The nearest metal to an H on metal at an O vacancy holding one H (charge +1) in amorphous InGaO_x (In/Ga = 3/1) was studied in DFT-r2SCAN (remark: such values missed their lab check; a learned potential made the glass), where its average magnitude of C_Q(⁷¹Ga) over 7 such Ga sites equals 15.1 MHz, its lower end of the range of unsigned ⁷¹Ga quadrupole couplings C_Q at 7 such gallium sites equals 7.8 MHz, its absolute ⁷¹Ga C_Q (highest of 7 sites where that metal is Ga) equals 21.8 MHz and its 1σ scatter in the magnitude of C_Q(⁷¹Ga) over 7 sites occupied by Ga equals 5.1 MHz.

A metal with a share of the trapped electrons at an O vacancy (charge 0) in low-density amorphous structure of InGaZnO4 at 5.24 grams per cubic centimetre was studied in HSE06 on r2SCAN geometries (remark: such values missed their lab check; a learned potential made the glass; some sites aren't minima in HSE06; some sites include a lasting rearrangement of the glass), where its average magnitude of C_Q(⁷¹Ga) over 24 such Ga sites equals 21.3 MHz, its lower end of the range of unsigned ⁷¹Ga quadrupole couplings C_Q at 24 such gallium sites equals 9.9 MHz, its absolute ⁷¹Ga C_Q (highest of 24 sites where that metal is Ga) equals 37.9 MHz and its 1σ scatter in the magnitude of C_Q(⁷¹Ga) over 24 sites occupied by Ga equals 7.7 MHz.

Within DFT-r2SCAN, a metal with a share of the trapped electrons at an O vacancy holding one H (charge -1; with two electrons trapped on metals) in amorphous oxide with a metal composition of In:Ga:Zn = 2:3:1 (remark: such values missed their lab check; a learned potential made the glass; most sites may ionize in a larger cell; most sites are probably less stable than at charge +1) is found to have an average magnitude of C_Q(⁷¹Ga) over 5 such Ga sites of 22.3 MHz, a lower end of the range of unsigned ⁷¹Ga quadrupole couplings C_Q at 5 such gallium sites of 16.2 MHz, an absolute ⁷¹Ga C_Q (highest of 5 sites where that metal is Ga) of 28.0 MHz and a 1σ scatter in the magnitude of C_Q(⁷¹Ga) over 5 sites occupied by Ga of 5.1 MHz.

A metal with a share of the trapped electrons at an O vacancy holding one H (charge -1; with two electrons trapped on metals) in amorphous oxide with a metal composition of In:Ga:Zn = 1:4:1 was studied in DFT-r2SCAN (remark: such values missed their lab check; a learned potential made the glass; some sites may ionize in a larger cell; some sites include a lasting rearrangement of the glass; most sites are probably less stable than at charge +1), where its average magnitude of C_Q(⁷¹Ga) over 7 such Ga sites equals 22.7 MHz, its lower end of the range of unsigned ⁷¹Ga quadrupole couplings C_Q at 7 such gallium sites equals 13.3 MHz, its absolute ⁷¹Ga C_Q (highest of 7 sites where that metal is Ga) equals 43.6 MHz and its 1σ scatter in the magnitude of C_Q(⁷¹Ga) over 7 sites occupied by Ga equals 10.5 MHz.

The nearest metal to an H on metal at interstitial H (charge -1) in amorphous oxide with a metal composition of In:Ga:Zn = 1:2:1 was studied in LAK on r2SCAN geometries (remark: such values missed their lab check; a learned potential made the glass; most sites include a lasting rearrangement of the glass; most sites probably have a lower form), where its absolute ⁷¹Ga C_Q (highest of 5 sites where that metal is Ga) equals 26.9 MHz and its 1σ scatter in the magnitude of C_Q(⁷¹Ga) over 5 sites occupied by Ga equals 6.7 MHz.